First-principles data

Q: What does HSE06 give for oxygen interstitial close to the amorphous Al2O3/amorphous InGa3Zn2O8 interface (5.4 Å into the amorphous Al2O3 from interface 1, bonded to 1 Al + 1 O at charge 0, bonded to 3 Al at charge -2) (remark: one site in one model; shallow levels aren't counted)?
A: The q(E_F = E_VBM), a-InGa3Zn2O8 is 0.00 e and the most stable charge state when E_F lies at the CBM of a-InGa3Zn2O8 is -2 e.

Q: What does r²SCAN on r²SCAN+rVV10 geometries give for an O atom (bonded to Mo; accepting an H bond from O; one of 2 alike) of intact adsorbed MoO2Cl2 on (2×1)-reconstructed Ge(100) surface with one Ge–OH and one Ge–H per dimer, all Ge–OH on the same side of the row (coverage 0.78 per nm²)?
A: The Bader effective charge of oxygen in the ground state is -0.82 e.

Q: What does r²SCAN+rVV10//rev-vdW-DF2 give for the reaction Rh(C2H4)2(acac)* → Rh(C2H4)(acac)* + C2H4* on Rh(211) precovered with 11.2 B per nm² (1.78 nm² cell, acac: acetylacetonate) (remark: the same calculation in rev-vdW-DF2 missed its lab check on clean surfaces' barriers; DFT didn't follow the whole path; the slab's lower magnetic state isn't used)?
A: The reaction barrier measured from the adsorbed reactant is 0.32 eV and the E_TS relative to the gas-phase reactant is -2.97 eV.

Task: estimate the LC-ωPBE-D3(BJ)/SMD//B3LYP-D4 result for HF-mediated Si–O bond scission in the SiO2 model cluster Si(OH)3-OSi(OH)3 in water (6 further explicit waters, etchant at 1 mol/L, associative path) (remark: this method missed its lab check).
Answer: free energy of the product complex with respect to the isolated reactants at 25 °C 5.8 kJ mol⁻¹

Q: What does r²SCAN on r²SCAN+rVV10 geometries give for an O atom (bonded to C, and to Ga of the surface) of intact adsorbed acetylacetone (enol) on clean (10-10) surface of GaN (coverage 1.01 per nm²) (remark: at best metastable, as a reacted form is lower)?
A: The Bader effective charge of oxygen in the ground state is -1.24 e, the Bader charge on O in the core-hole state, including the charge of the hole is -0.73 e and the gain in QTAIM electron population of the adsorbate due to the core hole (exaggerates the charge transfer) is 0.29.

Task: estimate the PBEsol ΔSCF on r²SCAN+rVV10 geometries result for a surface O atom (bonded to Hf, and to W of the adsorbate; 0.2 Å above the adsorbate-free surface's top heavy atom) beside reacted WCl6 (split into Cl5W (on Hf and O) and Cl (on Hf)) on hydroxylated monoclinic HfO2(-111), with 2.3 terminal OH and 2.3 bridging OH per nm² (coverage 0.76 per nm²) (remark: its lab check passed, but had no case like this; other products may be lower; less sure, as electrons probably drifted into a level that the hole pulls down).
Answer: O 1s core ionization energy (relative to the vacuum level of the surface with no adsorbate, calibrated using one experimental peak) 536.62 eV and XPS chemical shift of O 1s from the substrate component 1.27 eV

Q: What does r2SCAN give for an In atom (with a share of the trapped electrons; neighbours O at 2.19, 2.22, 2.40 and 2.44 Å; nearest metal Zn at 2.94 Å; 1.94 Å from the defect) at an O vacancy with one H 2.2 Å away (charge -1; as H on metal; the missing O was bonded to 1 In and 3 Zn; the metals nearest to the vacant site are Zn at 1.5 Å, In at 1.9 Å, Zn at 2.4 Å, Zn at 2.5 Å and Zn at 3.7 Å) in amorphous indium gallium zinc oxide with an atomic ratio of In:Ga:Zn = 2:1:2 (remark: a learned potential made the glass; metals trap two of the electrons, and in HSE06 such forms are almost never as stable as charge +1)?
A: The number of s electrons gained within the atom's sphere on introducing the defect is 0.18.

Task: estimate the LAK on r²SCAN geometries result for an O atom (bonded to 2 In and 2 Zn; 2.61 Å from the defect) at an O vacancy with one H 3.4 Å away (charge -1; as H on metal; the missing O was bonded to 3 In and 1 Zn; the metals nearest to the vacant site are Zn at 1.6 Å, In at 1.9 Å, In at 1.9 Å, In at 2.8 Å and In at 3.4 Å) in non-crystalline In-Zn oxide of metal composition In:Zn = 1:1 (remark: such values missed their lab check; a learned potential made the glass; it may ionize in a larger cell; metals trap two of the electrons, and in HSE06 such forms are almost never as stable as charge +1; the sign means little, as η is near 1).
Answer: NQCC C_Q for ¹⁷O -2.75 MHz